Simulation summary

compound & system & theory & remark & result \\
\hline
gas-phase silylation Al(CH3CH(CH3)O)(CH3)2 + SiH4 → Al(SiH3)(CH3)2 + CH3CH(CH3)OH & - & transition-state theory with Eckart tunneling on ωB97M-V//ωB97X-D3(BJ) & not checked against measurements & log10 of the reaction probability per collision (100 °C, high-pressure limit) -22.3; log10 of the reaction probability per collision (200 °C, high-pressure limit) -18.5; log10 of the reaction probability per collision (300 °C, high-pressure limit) -16.0; log10 of the reaction probability per collision (400 °C, high-pressure limit) -14.2 \\
bare Mo(110) & reaction MoOCl4 → MoOCl3* + Cl* at a full inhibitor layer of ethanol (bound by EtOH → C2H5O* + ½ H2; 5.9 per nm²), 1.54 nm² cell, gas at 10 Pa & transition-state theory on rev-vdW-DF2//r2SCAN+rVV10 & not checked against measurements; an upper limit; the inhibitors move aside, over an unknown barrier; with estimated vibrations & log10 of the reaction probability per collision (400 °C) 0.0 \\
gas-phase abstraction Co(tmeda)Cl2 + H → Co(CH3N(CH3)CH2CHN(CH3)CH3)Cl2 + H2 & tmeda: tetramethylethylenediamine & transition-state theory with Eckart tunneling on ωB97M-V//ωB97X-D3(BJ) & not checked against measurements; spin-contaminated; part of the path wasn't followed, so the barrier may be higher & log10 of the reaction probability per collision (100 °C, high-pressure limit) -8.1; log10 of the reaction probability per collision (200 °C, high-pressure limit) -6.9; log10 of the reaction probability per collision (300 °C, high-pressure limit) -6.1; log10 of the reaction probability per collision (400 °C, high-pressure limit) -5.5 \\
oxidative addition IrCl(CO)2(g) + HCl(g) → IrHCl2(CO)2(g) & - & transition-state theory with Eckart tunneling on ωB97M-V//ωB97X-D3(BJ) & this method missed its lab check on rates; overstated, as the saddle lies below the reactants; may be far slower at low pressure & log10 of the reaction probability per collision (100 °C, high-pressure limit) -1.0; log10 of the reaction probability per collision (200 °C, high-pressure limit) -1.6; log10 of the reaction probability per collision (300 °C, high-pressure limit) -2.0; log10 of the reaction probability per collision (400 °C, high-pressure limit) -2.3 \\
bare W(110) surface & reaction Mo(MeCp)(CO)2(NO) → O* + C8H7MoNO2* (Mo(MeCp)(CO)2(NO) = dicarbonyl(methylcyclopentadienyl)(nitrosyl)molybdenum) at a full inhibitor layer of bis(dimethylamino)dimethylsilane (bound by SiMe2(NMe2)2 → SiC4H12N* + C2H6N*; 1.3 per nm²), in-plane cell area 1.48 nm², pressure of the gas 10 Pa & transition-state theory on r2SCAN+rVV10 & not checked against measurements; an unconfirmed saddle; the inhibitors move aside, over an unknown barrier; with estimated vibrations & log10 of the reaction probability per collision (250 °C) -2.1 \\
amorphous Al$_2$O$_3$ film surface with an areal OH density of 7.2/nm² & reaction O-H* + Hf(OiPr)4 → O-Hf(OiPr)3* + iPrOH (Hf(OiPr)4 = tetraisopropoxohafnium), in-plane cell area 2.22 nm², pressure of the gas 10 Pa & transition-state theory on optB88-vdW//r2SCAN+rVV10 & r2SCAN+rVV10 missed its lab check on sticking probabilities; a higher saddle may lie on the way; an upper limit; no saddle was found; one patch of a glass that a learned potential made; the slab has a lower form & log10 of the reaction probability per collision (250 °C) 0.0 \\
metathesis reaction IrF$_6$ + Al(C$_2$H$_5$)$_3$ → Ir(C$_2$H$_5$)F$_5$ + Al(C$_2$H$_5$)$_2$F in the gas phase & - & transition-state theory with Eckart tunneling on ωB97M-V//ωB97X-D3(BJ) & not checked against measurements; in ωB97M-V at 300 °C it's limited by collisions, so only an upper bound; overstated, as the saddle lies below the reactants; the pair may be trapped as a complex; strong spin-orbit coupling is left out & log10 of the reaction probability per collision (100 °C, high-pressure limit) 0.0; log10 of the reaction probability per collision (200 °C, high-pressure limit) 0.0; log10 of the reaction probability per collision (300 °C, high-pressure limit) 0.0; log10 of the reaction probability per collision (400 °C, high-pressure limit) 0.0 \\
the gas-phase silylation MoO2(acac)2 + Si2H6 → MoO2(SiH3)(acac) + SiH3OC(CH3)(CHC(CH3)(O)) & acac: acetylacetonate & transition-state theory with Eckart tunneling on ωB97M-V//ωB97X-D3(BJ) & not checked against measurements; part of the path wasn't followed, so the barrier may be higher & log10 of the reaction probability per collision (100 °C, high-pressure limit) -29.7; log10 of the reaction probability per collision (200 °C, high-pressure limit) -24.8; log10 of the reaction probability per collision (300 °C, high-pressure limit) -21.6; log10 of the reaction probability per collision (400 °C, high-pressure limit) -19.3 \\
amorphous TiO$_2$ film surface with an areal OH density of 4.1/nm² & reaction C4H10O3P* + H2 → BuPO3H2 + H* at a full inhibitor layer of butylphosphonic acid (bound by BuPO3H2 + OH* → PC4H10O3* + H2O; 3.4 per nm²), in-plane cell area 1.46 nm², pressure of the gas 10 Pa & transition-state theory on rev-vdW-DF2//r2SCAN+rVV10 & r2SCAN+rVV10 missed its lab check on layers' densities and losses; a lower path may exist; no saddle was found; one patch of a glass that a learned potential made & log10 of the reaction probability per collision (250 °C) -25.7 \\
monoclinic ZrO$_2$(-111), hydroxylated (4.5 bridging OH per nm²) & reaction [C6H5N]H* + MoO2Cl2 → [C6H5N]MoO2Cl* + HCl at a full inhibitor layer of aniline (bound by aniline + OH* → C6H6N* + H2O; 2.3 per nm²), less one molecule per cell,, in-plane cell area 1.33 nm², pressure of the gas 10 Pa & transition-state theory on optB88-vdW//r2SCAN+rVV10 & not checked against measurements; an upper limit; with estimated vibrations & log10 of the reaction probability per collision (400 °C) 0.0 \\
gas-phase reaction between Zn(C$_2$H$_5$)$_2$ and atomic H yielding Zn(CH$_3$CH)(C$_2$H$_5$) and H$_2$ by abstraction & - & transition-state theory with Eckart tunneling on ωB97M-V//ωB97X-D3(BJ) & - & log10 of the reaction probability per collision (100 °C, high-pressure limit) -4.8; log10 of the reaction probability per collision (200 °C, high-pressure limit) -4.2; log10 of the reaction probability per collision (300 °C, high-pressure limit) -3.9; log10 of the reaction probability per collision (400 °C, high-pressure limit) -3.6 \\
a-Si$_3$N$_4$ slab terminated by NH$_2$ (4.3 nm⁻²) and NH (4.3 nm⁻²) & reaction [C2H3O2]* + Mo(C6H6)2 → [C2H3O2]Mo(C6H6)* + C6H6 at a full inhibitor layer of acetic acid (bound by AcOH + NH2* → C2H3O2* + NH3; 4.3 per nm²), less one molecule per cell,, in-plane cell area 1.16 nm², pressure of the gas 10 Pa & transition-state theory on HSE06-D3(BJ)//r2SCAN+rVV10 & not checked against measurements; a structure isn't fully relaxed; from a constrained structure, not a true saddle; its edge-sharing tetrahedra may be unusually reactive; one patch of a glass that a learned potential made; the slab has a lower form; the true top may be higher; with estimated vibrations & log10 of the reaction probability per collision (250 °C) -4.2 \\
the gas-phase protolysis Ru(C2H5)Cp(CO)2 + HI → Ru(C2H5)I(CO)2 + CpH & - & transition-state theory with Eckart tunneling on ωB97M-V//ωB97X-D3(BJ) & this method missed its lab check on rates & log10 of the reaction probability per collision (100 °C, high-pressure limit) -20.3; log10 of the reaction probability per collision (200 °C, high-pressure limit) -17.0; log10 of the reaction probability per collision (300 °C, high-pressure limit) -14.8; log10 of the reaction probability per collision (400 °C, high-pressure limit) -13.2 \\
amorphous Si$_2$N$_2$O slab bearing NH$_2$ (1.7 nm⁻²), OH (3.4 nm⁻²) and NH (3.4 nm⁻²) & reaction O-H* + Hf(NMe2)4 → O-Hf(NMe2)3* + HNMe2 (with further changes of bonds; Hf(NMe2)4 = tetrakis(dimethylamido)hafnium), in-plane cell area 1.18 nm², pressure of the gas 10 Pa & transition-state theory on r2SCAN+rVV10 & this method missed its lab check on sticking probabilities; its edge-sharing tetrahedra may be unusually reactive; one patch of a glass that a learned potential made; the slab has a lower form; with estimated vibrations & log10 of the reaction probability per collision (250 °C) -1.1 \\
pristine TiN(100) & reaction C5H13O2Si* + H2 → C5H14O2Si + H* at a full inhibitor layer of trimethoxy(propyl)silane (bound by Si(nPr)(OMe)3 → SiC5H13O2* + CH3O*; 1.7 per nm²), in-plane cell area 1.78 nm², pressure of the gas 10 Pa & transition-state theory on r2SCAN+rVV10 & this method missed its lab check on layers' densities and losses; a higher saddle may lie on the way & log10 of the reaction probability per collision (250 °C) -17.1 \\
gas-phase activation of CH$_4$ by Ir(acac)(CO)$_2$ to give the oxidative-addition product IrH(acac)(CH$_3$)(CO)$_2$ & acac: acetylacetonate & transition-state theory with Eckart tunneling on ωB97M-V//ωB97X-D3(BJ) & this method missed its lab check on rates; may be far slower at low pressure & log10 of the reaction probability per collision (100 °C, high-pressure limit) -26.0; log10 of the reaction probability per collision (200 °C, high-pressure limit) -21.2; log10 of the reaction probability per collision (300 °C, high-pressure limit) -18.0; log10 of the reaction probability per collision (400 °C, high-pressure limit) -15.8 \\